Ag2CS3 [#36] was studied in SevenNet-0 (machine-learned potential), where its elastic Debye temperature equals 158.1 K. Mg7Zn [P-6m2] was studied in PET-OMAD-S (machine-learned potential), where its elastic Debye temperature equals 350.9 K. Within PET-OMAD-S (machine-learned potential), Pb4Se3S [#221] is found to have an elastic Debye temperature of 182.2 K. Within MACE-MPA-0 (machine-learned potential), Al3AsN2 [#36] is found to have an elastic Debye temperature of 550.2 K. Ba2SrCaTi4O12 [#139] was studied in rigid-ion Morse (force field), where its elastic Debye temperature equals 592.4 K. Within PET-OMat-S (machine-learned potential), ZnCdTe2 [#115] is found to have an elastic Debye temperature of 183.8 K. AlIn3Sb4 [#215] was studied in PBE (remark: doubtful), where its elastic Debye temperature equals 174.8 K. Within PET-MAD-S 1.6+D3(BJ) (machine-learned potential), Li2AgNbS4 [#111] is found to have an elastic Debye temperature of 208.2 K. V2TaMoC4 [#12] was studied in PBEsol, where its elastic Debye temperature equals 739.5 K. Within MACE-MPA-0 (machine-learned potential), CoIr2Ni5Si8 [#6] is found to have an elastic Debye temperature of 433.8 K. MgZnSi2As4 [#82] was studied in PET-OMat-S+D3(BJ) (machine-learned potential), where its elastic Debye temperature equals 341.7 K. In2GaAlO6 [#146] was studied in SevenNet-0 (machine-learned potential), where its elastic Debye temperature equals 488.9 K. ScGaO3 [C2/m] was studied in PBE, where its elastic Debye temperature equals 552.1 K. SrPbNb2O6 [Fm-3m] was studied in MACE-MPA-0 (machine-learned potential), where its elastic Debye temperature equals 398.6 K. Pb2SbAs3O12 [P312] was studied in SevenNet-l3i5 (machine-learned potential), where its elastic Debye temperature equals 378.8 K. Within r2SCAN, Th4As3PTe4 [#121] is found to have an elastic Debye temperature of 231.2 K. CsZnBAs2O8 [#2] was studied in MACE-MPA-0 (machine-learned potential), where its elastic Debye temperature equals 250.4 K. Within Stillinger-Weber (force field), Cd2HgSe2S [#156] is found to have an elastic Debye temperature of 236.3 K. Sc3AlN4 [Pm-3m] was studied in PET-OMAD-S (machine-learned potential), where its elastic Debye temperature equals 935.1 K. Hg3Sb2S2Cl8 [#12] was studied in rVV10, where its elastic Debye temperature equals 160.3 K. PtNiGe [#59] was studied in PBEsol, where its elastic Debye temperature equals 281.2 K. Within r2SCAN, NaLiSrGeS4 [#82] is found to have an elastic Debye temperature of 299.3 K. Within SevenNet-0 (machine-learned potential), In3PSb2 [Imm2] is found to have an elastic Debye temperature of 161.8 K. K2AgAuO4 [P-1] was studied in PBEsol, where its elastic Debye temperature equals 274.9 K.